Computed values

Q: What does r2SCAN meta-GGA give for LaAsSe3 in Pnma?
A: The mean electron effective mass is 0.44 electron masses.

Q: What does r2SCAN meta-GGA give for hexagonal Hf6CrIn2 in P-62m?
A: The theoretical band gap is 0.00 eV.